First-principles data

monoclinic NaGeAs3 (P21/m)
functional: HSE
calculated E_g: 0.80 eV

PrOs2Si2 (I4/mmm)
functional: r²SCAN
Drude plasma frequency: 4.70 eV
root mean square (RMS) electron velocity on the Fermi surface: 5.66 ×10⁵ m/s
interconnect figure of merit ρλ: 13.7 ×10⁻¹⁶ Ω m²
lowest plasma frequency ω_p: 3.95 eV
ħω_p (max): 5.92 eV
ρ × λ (best axis): 9.49 ×10⁻¹⁶ Ω m²

tetragonal BaMg4Sn8 (I4/mmm)
functional: r²SCAN
Drude plasma frequency: 5.19 eV
root mean square (RMS) electron velocity on the Fermi surface: 7.43 ×10⁵ m/s
interconnect figure of merit ρλ: 15.0 ×10⁻¹⁶ Ω m²
lowest plasma frequency ω_p: 5.10 eV
ħω_p (max): 5.23 eV
ρ × λ (best axis): 14.5 ×10⁻¹⁶ Ω m²

tetragonal Fe2CoPdN (P4/mmm)
functional: r²SCAN
reflectance (λ = 450 nm): 50 %
reflectance (λ = 550 nm): 48 %
reflectance (λ = 633 nm): 49 %
reflectance (λ = 650 nm): 50 %

rhombohedral YMg2Pd9 (R-3m)
functional: r²SCAN
E_form: -0.47 eV atom⁻¹

triclinic Gd3Y5O12 (P1)
functional: r²SCAN
bulk modulus: 146 GPa

Ca2PtSb (P21/m)
functional: r²SCAN+rVV10
electronic DOS at the Fermi energy: 0.62 per eV per atom

YVGe3 (P63/mmc)
functional: r²SCAN
real relative permittivity (n² − k²) at 633 nm: 21
imaginary part of the relative permittivity at 633 nm: 29